First-principles data

| compound | symmetry | system | functional | remark | result |
|---|---|---|---|---|---|
| SrNi(CN)4·5H2O | C2/m | (11-2) surface, ending in SrN2H2 over C2N2H3O2, from the bulk band edges | HSE | - | CBM depth below vacuum 3.71 eV |
| MnMoTeO6 | P21212 | - | r²SCAN+U+rVV10 | - | E_exf 33.7 meV Å⁻²; exfoliation energy per atom 51 meV atom⁻¹; monolayer IP 7.25 eV |
| EuBN₂(112̄0) surface | R3̄c | outermost layer N, subsurface 2 Eu | r²SCAN | - | mean tensile surface stress (τ_11 + τ_22)/2 2.8 N/m |
| V5Si3 | P63/mcm | (10-10) surface, ending in Si over V | r²SCAN | - | mean tensile surface stress (τ_11 + τ_22)/2 4.1 N/m |
| BaSrZn₂O₂Se₂ | P3m1 | V_O, 1c position, (x, y, z) = (2/3, 1/3, 0.45) | HSE | further charges may be stable | E(2+/+) - E_VBM 1.52 eV; E_CBM - E(2+/+) 1.62 eV; E(+/0) - E_VBM 1.82 eV; E_CBM - E(+/0) 1.31 eV |
| SrNiRuO₆(021) surface | C2 | outermost layer O, subsurface 2 O, from the bulk band edges | HSE | - | ionization energy 7.74 eV |
| ordered SnTe₀.₅Se₁.₅(201̄) surface | Pm | outermost layer Se, subsurface Te, from the bulk band edges | HSE | - | CBM depth below vacuum 5.32 eV |
| rutile GeO2 | P42/mnm | Al on Ge's site next to Si on Ge's site | PBE0 | - | E(0/-) - E_VBM 0.79 eV |
| Ca₃Al₃NbSi₂O₁₄ | P321 | Pr_Ca | r²SCAN with HSE06 band edges | further charges may be stable | FWHM at 300 K of the luminescence from hole capture by a centre of charge 0 0.73 eV |
| In₂Te₃ (diindium tritelluride) | P3̄m1 | - | r²SCAN+rVV10 | - | layer thickness between outermost atomic planes 6.99 Å; layer strain upon isolation from the bulk -0.8 %; bulk interlayer spacing 10.04 Å; shortest interatomic distance between layers 3.98 Å |
| alpha-calcium fluoride | - | Fᵢ-V_Ca complex | PBE0 | the host may rearrange around v_Ca–F_i(+2); the host may rearrange around v_Ca–F_i(+1) | E(2+/+) - E_VBM 0.96 eV |
| AgAuP₃(010) surface | C2/m | outermost layer half a plane of Ag, subsurface 2 P | r²SCAN | - | theoretical forbidden gap width at the crystal surface 0.22 eV |
| CaAgScS3 | P21/m | - | r²SCAN with HSE06 band edges | - | n-type doping limit (E_CBM − E_F) 1.19 eV |
| Tb₇RhI₁₂ | R3̄ | V_I, frac. coords [0.02, 0.59, 0.16], Wyckoff symbol 18f | HSE | 4f levels left out | E(+/0) - E_VBM 0.22 eV; E_CBM - E(+/0) 0.23 eV |
| ordered MgTe₀.₂Se₀.₈ | I4̄m2 | Seᵢ diffusion, path: the easiest | r²SCAN+rVV10 on a learned potential's paths | - | E_m 0.56 eV |
| Ba₂TiNbO₆(110) surface | Fm3̄m | outermost layer half a plane of O, subsurface Ba₂TiNbO₂ | r²SCAN | - | electron work function 3.06 eV |